(112) N2 W1 Y1 surface [Pnma], terminated by N over N and YW by DFT-r2SCAN -> vacuum work function 3.9 eV
Ba3V2O3S4 [P63], (10-11) surface, ending in BaS over V by DFT-r2SCAN -> vacuum work function 3.4 eV
(10-10) Al2 Co1 Zr6 surface [P-62m], terminated by Zr over Al by DFT-r2SCAN -> vacuum work function 3.8 eV
(100) Ni4 Sc5 Zr1 surface [P4/mmm], terminated by 5 Sc over ZrNi4 by DFT-r2SCAN -> vacuum work function 3.4 eV
(101) Mn2 Si2 U1 surface [I4/mmm], terminated by U over Mn by DFT-r2SCAN -> vacuum work function 2.7 eV
(211) Ca3 In4 Ni4 surface [I-43m], terminated by In over 2 In by DFT-r2SCAN -> vacuum work function 3.7 eV
(023) Ge2 Pd13 surface [P-1], terminated by Ge2 Pd13 over Ge2 Pd13 by DFT-r2SCAN -> vacuum work function 5.0 eV
(101) ThCr2Si2-type PrCo2P2 surface, terminated by P over Co by DFT-r2SCAN -> vacuum work function 4.7 eV
(001) Mg1 Pd5 surface [Cmmm], terminated by MgPd2 over 3 Pd by DFT-r2SCAN -> vacuum work function 4.5 eV
(001) Al2 Pd1 Ru1 surface [P4/mmm], terminated by half a layer of Pd over Al by DFT-r2SCAN -> vacuum work function 3.8 eV
(101) S1 Te1 U1 surface [Pnma], terminated by Te over U by DFT-r2SCAN -> vacuum work function 4.9 eV
(110) Sc1 Sn1 Ti2 surface [Cmcm], terminated by Sc over Sn by DFT-r2SCAN -> vacuum work function 3.3 eV
Al8Si [I4/mmm], (301) surface, ending in Al8Si over Al8Si by DFT-r2SCAN -> vacuum work function 4.2 eV
Y2RuZn [P4/mmm], (100) surface, ending in RuZn over 2 Y by DFT-r2SCAN -> vacuum work function 4.0 eV
Cu5Si [P-62m], (0001) surface, ending in Cu2Si over 3 Cu by DFT-r2SCAN -> vacuum work function 4.8 eV
(001) Pt1 Rh1 Si2 Y1 surface [P4/nmm], terminated by Y over Si by DFT-r2SCAN -> vacuum work function 2.8 eV